α-cristobalite SiO2(101) with 4.9 NH2 per nm², reaction N-H* + SiCl4 → N-SiCl3* + HCl (first ligand exchange), 1.63 nm² cell; HSE06-D3(BJ)//r2SCAN+rVV10 with a CCSD(T) cluster correction (remark: r2SCAN+rVV10 missed its lab check on barriers; the surface is metastable, as it has a lower form); E_a (from the adsorbed state): 0.29 eV; relative energy of the TS (separated reactants = 0): -0.12 eV; reverse energy barrier from the product state before desorption: 0.29 eV; overall activation energy (maximum energy increase from any state to any later state, including desorption): 0.29 eV
hexafluorobutadiene adsorbed on hydroxylated monoclinic HfO2(-111), with 2.3 terminal OH, 2.3 bridging OH and 2.3 H2O per nm², coverage 0.76 per nm², reacted: split into F (on Hf) and C4F5 (on O), 1 C-F bond opened; HSE06-D3//r2SCAN+rVV10 (remark: not checked against measurements; other products may be lower); reactive adsorption energy relative to the gas-phase molecule (negative = exothermic): -2.33 eV
interstitial O near the a-Al2O3/a-InGa3Zn2O8 interface, depth of 2.9 Å in amorphous Al2O3 from interface 2, 2 O neighbor(s) in charge state +2, 3 Al neighbor(s) in charge state -2; hybrid DFT (HSE06) (remark: one site in one model; one charge is only metastable; the glass itself may hold the carrier; this method missed its lab check); +2/+1 CTL referenced to the VBM of amorphous InGa3Zn2O8: 0.28 eV; E_C − E_t (+2/+1, a-InGa3Zn2O8): 2.58 eV; +2/+1 CTL referenced to the VBM of amorphous Al2O3: -0.04 eV; E_C − E_t (+2/+1, a-Al2O3): 5.48 eV
pair of neutral F and V atoms in vacuum, lowest-energy state found, classical scattering from the repulsive branch, as a function of c.m. collision energy; scalar-relativistic r2SCAN (remark: not checked against measurements); diffusion cross-section Q⁽¹⁾ at E = 100 eV: 2.16 Å²; diffusion cross-section Q⁽¹⁾ at E = 300 eV: 1.24 Å²; diffusion cross-section Q⁽¹⁾ at E = 1000 eV: 0.617 Å²; diffusion cross-section Q⁽¹⁾ at E = 3000 eV: 0.260 Å²